Simulation summary

Formula; Symmetry; Case; Functional; Remark; Result
beta-silicon carbide; -; (V_C + H_i) complex, 3C polytype, charge +3, nearly C3v symmetry, atom: the defect's H, with 2 Si as neighbours; RPBE at r²SCAN's lattice; the H fills the vacancy; highest single-atom vibrational wavenumber with all other atoms frozen 740 cm-1
bixbyite yttrium oxide; -; (Si_Y + V_O) complex, charge -1, C1 symmetry, atom: the defect's Si, with 2 O and 2 Y as neighbours; r²SCAN; -; "highest single-atom vibrational wavenumber with all other atoms frozen 478 cm-1; middle principal Einstein frequency of the atom with the rest of the lattice held fixed 427 cm-1; ν̃_E (softest axis, all other atoms fixed) 297 cm-1"
wurtzite ZnO; P63mc; Cu on Zn's site next to N on O's site, charge -1, C3v symmetry, atom: the defect's N, with 1 Cu and 3 Zn as neighbours; r²SCAN; -; "highest single-atom vibrational wavenumber with all other atoms frozen 577 cm-1; middle principal Einstein frequency of the atom with the rest of the lattice held fixed 575 cm-1; ν̃_E (softest axis, all other atoms fixed) 571 cm-1"
wurtzite AlN; P63mc; Be on Al's site next to a vacancy of N, charge +1, Cs symmetry, atom: the defect's Be, with 3 N as neighbours; HSE06 at r²SCAN's lattice; -; highest single-atom vibrational wavenumber with all other atoms frozen 688 cm-1
wurtzite GaN; P63mc; F on N's site next to Sn on Ga's site, charge +1, C1 but nearly Cs symmetry, atom: the defect's F, with 3 Ga as neighbours; HSE06 at r²SCAN's lattice; -; highest single-atom vibrational wavenumber with all other atoms frozen 327 cm-1
beta-Ga2O3; C2/m; Be on Ga's site next to Sn on Ga's site, charge 0, at a 4-fold site of Ga and a 6-fold site of Ga, Cs symmetry, atom: the defect's Be, with 4 O as neighbours; r²SCAN; -; "highest single-atom vibrational wavenumber with all other atoms frozen 716 cm-1; middle principal Einstein frequency of the atom with the rest of the lattice held fixed 634 cm-1; ν̃_E (softest axis, all other atoms fixed) 427 cm-1"
zinc-blende ZnSe; F-43m; (Li_Zn + N_Se) complex, charge -1, C3v symmetry, atom: the defect's N, with 3 Zn as neighbours; r²SCAN; the cell may be too small; "highest single-atom vibrational wavenumber with all other atoms frozen 504 cm-1; middle principal Einstein frequency of the atom with the rest of the lattice held fixed 504 cm-1; ν̃_E (softest axis, all other atoms fixed) 303 cm-1"
h-boron nitride; P6_3/mmc; (O_N + V_B) complex, at the measured lattice, charge -1, C2v symmetry, atom: the defect's O, with 2 B as neighbours; RPBE; -; highest single-atom vibrational wavenumber with all other atoms frozen 973 cm-1